First-principles data

DFT-r2SCAN predicts that Cu (space group Fm-3m) (in compression along [111], other stresses relaxed) has a Young's modulus (at small strain) of 232 GPa. DFT-r2SCAN gives Al (space group Fm-3m) (in compression along [100], other stresses relaxed) a Young's modulus (at small strain) of 100 GPa. DFT-r2SCAN predicts that TaN (tantalum nitride) (space group Fm3̄m) (in tension along [100], other stresses relaxed) (remark: in r2SCAN the structure is unstable, or nearly so, even before it's strained) has a Young's modulus (at small strain) of 725 GPa.